First-principles data

Formula  Symmetry  Case  Functional  Substitution energy [eV]
zinc-blende gallium bismuthide  F-43m, cubic  Sn-on-Bi substitution, sublattice concentration 1/16  PET-OMAD-S (machine-learned potential)  0.09